Compound; Space group; Method; Result
Mg3PtIn3Ge2; P-62m, #189; r2SCAN; "n(Pt 5d) per atom summed over filled states 9.1; normalized first moment of the occupied Pt 5d projected density of states about EF -3.85 eV; n(In 5s) per atom summed over filled states 1.2; normalized first moment of the occupied In 5s projected density of states about EF -6.26 eV; n(In 5p) per atom summed over filled states 2.4; normalized first moment of the occupied In 5p projected density of states about EF -4.00 eV"
Cs2Pb2TeS2; C2/m, #12; r2SCAN+rVV10; "n(Cs 5p) per atom summed over filled states 6.0; barycentre of the filled part of the Cs 5p band referenced to the valence band edge Ev -8.81 eV; n(Pb 6s) per atom summed over filled states 1.9; barycentre of the filled part of the Pb 6s band referenced to the valence band edge Ev -7.51 eV; n(Pb 6p) per atom summed over filled states 1.7; n(Te 5s) per atom summed over filled states 1.8"
CaMgPt2Si2; P-3m1; r2SCAN; "n(Pt 5d) per atom summed over filled states 9.1; normalized first moment of the occupied Pt 5d projected density of states about EF -4.00 eV; n(Si 3p) per atom summed over filled states 3.3; normalized first moment of the occupied Si 3p projected density of states about EF -3.60 eV"
Mg2Pd8Zn; P4/mmm, #123; r2SCAN; "n(Pd 4d) per atom summed over filled states 9.5; normalized first moment of the occupied Pd 4d projected density of states about EF -2.48 eV; n(Zn 3d) per atom summed over filled states 10; normalized first moment of the occupied Zn 3d projected density of states about EF -7.02 eV"
YSc3Zn2; Pmc21, #26; r2SCAN; "n(Y 4d) per atom summed over filled states 2.5; normalized first moment of the occupied Y 4d projected density of states about EF -1.42 eV; n(Sc 3d) per atom summed over filled states 2.0; normalized first moment of the occupied Sc 3d projected density of states about EF -1.20 eV; n(Zn 3d) per atom summed over filled states 9.9; normalized first moment of the occupied Zn 3d projected density of states about EF -7.19 eV"
Sn2TaNbSe4; P-6m2, #187; r2SCAN; "n(Sn 5s) per atom summed over filled states 1.8; normalized first moment of the occupied Sn 5s projected density of states about EF -6.55 eV; n(Sn 5p) per atom summed over filled states 2.1; normalized first moment of the occupied Sn 5p projected density of states about EF -3.14 eV; n(Ta 5d) per atom summed over filled states 4.0; normalized first moment of the occupied Ta 5d projected density of states about EF -2.86 eV"
Ni2InGa5; Immm, #71; r2SCAN; "n(Ga 4s) per atom summed over filled states 1.1; normalized first moment of the occupied Ga 4s projected density of states about EF -6.61 eV; n(Ga 4p) per atom summed over filled states 2.1; normalized first moment of the occupied Ga 4p projected density of states about EF -4.36 eV"
CrSiSe2F; P4/mmm, #123; r2SCAN; "n(F 2p) per atom summed over filled states 5.4; normalized first moment of the occupied F 2p projected density of states about EF -8.15 eV"
Zn2NBr; Pna21, #33; r2SCAN; "n(Zn 3d) per atom summed over filled states 9.9; barycentre of the filled part of the Zn 3d band referenced to the valence band edge Ev -5.44 eV; n(N 2p) per atom summed over filled states 4.9; barycentre of the filled part of the N 2p band referenced to the valence band edge Ev -2.34 eV; n(Br 4p) per atom summed over filled states 5.7; barycentre of the filled part of the Br 4p band referenced to the valence band edge Ev -1.94 eV"
LaRuGa4; Cmcm; r2SCAN; "n(Ga 4s) per atom summed over filled states 1.1; normalized first moment of the occupied Ga 4s projected density of states about EF -6.12 eV; n(Ga 4p) per atom summed over filled states 1.9; normalized first moment of the occupied Ga 4p projected density of states about EF -3.11 eV"
La4ZnAl2; R-3m; r2SCAN; "n(La 5d) per atom summed over filled states 2.3; normalized first moment of the occupied La 5d projected density of states about EF -1.39 eV; n(La 4f) per atom summed over filled states 0.1; normalized first moment of the occupied La 4f projected density of states about EF -0.86 eV; n(Zn 3d) per atom summed over filled states 10; normalized first moment of the occupied Zn 3d projected density of states about EF -7.19 eV"
RbK4CuO2Se; P4/mmm; r2SCAN+rVV10; "n(Rb 4p) per atom summed over filled states 5.9; barycentre of the filled part of the Rb 4p band referenced to the valence band edge Ev -11.58 eV; n(K 3p) per atom summed over filled states 5.9; barycentre of the filled part of the K 3p band referenced to the valence band edge Ev -14.18 eV; n(Cu 3d) per atom summed over filled states 9.5; barycentre of the filled part of the Cu 3d band referenced to the valence band edge Ev -1.82 eV"